First-principles data

When orthorhombic NbTaC<sub>2</sub> [Imm2, no. 44] (constrained to the TaNbN<sub>2</sub> lattice) is calculated with DFT (PBEsol), the density of states within about 0.2 eV of the Fermi energy is 0.746 states/eV per atom and the mean Fermi velocity ⟨v<sub>F</sub>⟩ is 3.533 10⁵ m/s.

We ran revPBE on cubic copper monoselenide (CuSe) [Fm-3m, no. 225] and found that its density of states within about 0.2 eV of the Fermi energy is 0.501 states/eV per atom and its mean Fermi velocity ⟨v<sub>F</sub>⟩ is 8.417 10⁵ m/s.

We ran DFT (r2SCAN) on cubic TaBaO<sub>3</sub> [Pm-3m, no. 221] and found that its density of states within about 0.2 eV of the Fermi energy is 0.233 states/eV per atom.

When orthorhombic PtPd<sub>2</sub>Fe [Pmmm, no. 47] is calculated with DFT (PBEsol), the density of states within about 0.2 eV of the Fermi energy is 0.974 states/eV per atom, the mean Fermi velocity ⟨v<sub>F</sub>⟩ is 3.184 10⁵ m/s, the near-E<sub>F</sub> spin polarization is -31.23 % and the highest spin moment of any atom is 3.107 μ_B.

We ran DFT (r2SCAN) on Ag [Fm-3m] and found that its density of states within about 0.2 eV of the Fermi energy is 0.258 states/eV per atom and its mean Fermi velocity ⟨v<sub>F</sub>⟩ is 14.72 10⁵ m/s.

We ran DFT (PBEsol) on rock-salt niobium monocarbide and found that its density of states within about 0.2 eV of the Fermi energy is 0.362 states/eV per atom and its mean Fermi velocity ⟨v<sub>F</sub>⟩ is 8.191 10⁵ m/s.

When orthorhombic GaIn<sub>3</sub>Te<sub>3</sub>Se [Immm, no. 71] is calculated with DFT (r2SCAN), the density of states within about 0.2 eV of the Fermi energy is 0.396 states/eV per atom.

We ran DFT (r2SCAN) on rhombohedral tungsten carbide (WC) [R3m, no. 160] and found that its density of states within about 0.2 eV of the Fermi energy is 0.403 states/eV per atom and its mean Fermi velocity ⟨v<sub>F</sub>⟩ is 4.666 10⁵ m/s.

We ran DFT (PBE) on orthorhombic NbSc<sub>5</sub> [Pmm2, no. 25] and found that its density of states within about 0.2 eV of the Fermi energy is 1.416 states/eV per atom.

When monoclinic Ti<sub>3</sub>WSi<sub>3</sub>Ge [Pm, no. 6] ((001) in-plane biaxial strain of +1.2%) is calculated with r2SCAN+rVV10, the density of states within about 0.2 eV of the Fermi energy is 0.498 states/eV per atom.

We ran DFT (PBEsol) on Cu2Pt [R32] and found that its density of states within about 0.2 eV of the Fermi energy is 0.510 states/eV per atom.

When hexagonal Pb<sub>3</sub>Zn [P6<sub>3</sub>/mmc, no. 194] is calculated with DFT (PBEsol), the density of states within about 0.2 eV of the Fermi energy is 0.494 states/eV per atom.

When rhombohedral NbMoN<sub>2</sub> [R-3m, no. 166] (constrained to the ZrNbN<sub>2</sub> lattice) is calculated with PW91, the density of states within about 0.2 eV of the Fermi energy is 0.775 states/eV per atom and the mean Fermi velocity ⟨v<sub>F</sub>⟩ is 4.788 10⁵ m/s.

When body-centered cubic molybdenum ((001) in-plane biaxial strain of +1.5%) is calculated with RPBE, the density of states within about 0.2 eV of the Fermi energy is 0.637 states/eV per atom and the mean Fermi velocity ⟨v<sub>F</sub>⟩ is 7.666 10⁵ m/s.

When HfTa2NbN4 [P-6m2] (+3.6% biaxial strain in the (0001) plane) is calculated with DFT (r2SCAN), the density of states within about 0.2 eV of the Fermi energy is 0.301 states/eV per atom.

We ran DFT (PBEsol) on hexagonal Ti<sub>2</sub>P<sub>4</sub>S [P-6m2, no. 187] and found that its density of states within about 0.2 eV of the Fermi energy is 0.680 states/eV per atom.

When CoFe2 [Fmmm] is calculated with DFT (PBE), the density of states within about 0.2 eV of the Fermi energy is 0.663 states/eV per atom, the mean Fermi velocity ⟨v<sub>F</sub>⟩ is 3.894 10⁵ m/s, the near-E<sub>F</sub> spin polarization is -41.02 % and the highest spin moment of any atom is 2.523 μ_B.

When WC-type tantalum mononitride is calculated with PW91+SOC, the density of states within about 0.2 eV of the Fermi energy is 0.025 states/eV per atom.

When hexagonal TaNbN<sub>2</sub> [P-6m2, no. 187] (constrained to the NbVN<sub>2</sub> lattice) is calculated with DFT (PBEsol), the density of states within about 0.2 eV of the Fermi energy is 0.103 states/eV per atom.

When hexagonal TaLiF<sub>3</sub> [P6<sub>3</sub>/mmc, no. 194] is calculated with LAK, the density of states within about 0.2 eV of the Fermi energy is 0.958 states/eV per atom.

We ran PW91 on tetragonal InPdAu<sub>2</sub> [P4/mmm, no. 123] ((001) in-plane biaxial strain of -1%) and found that its density of states within about 0.2 eV of the Fermi energy is 0.416 states/eV per atom and its mean Fermi velocity ⟨v<sub>F</sub>⟩ is 7.201 10⁵ m/s.

When ZrTa2N3 [P-3m1] is calculated with DFT (r2SCAN), the density of states within about 0.2 eV of the Fermi energy is 0.351 states/eV per atom.

We ran DFT (PBE) on tetragonal PdCoFe<sub>2</sub> [P4/mmm, no. 123] and found that its density of states within about 0.2 eV of the Fermi energy is 0.720 states/eV per atom, its mean Fermi velocity ⟨v<sub>F</sub>⟩ is 3.373 10⁵ m/s, its near-E<sub>F</sub> spin polarization is -60.02 % and its highest spin moment of any atom is 2.872 μ_B.

We ran DFT (PBE) on PtMg2 [Fm-3m] (on the lattice of PtIn2) and found that its density of states within about 0.2 eV of the Fermi energy is 0.314 states/eV per atom and its mean Fermi velocity ⟨v<sub>F</sub>⟩ is 9.362 10⁵ m/s.